formula, symmetry, functional, mean phonon frequency (Sr) [cm-1], mean phonon frequency (Mn) [cm-1], mean phonon frequency (P) [cm-1], mean phonon frequency (O) [cm-1]
SrMn3(PO4)3, Imma, r²SCAN+U, 117, 221, 631, 499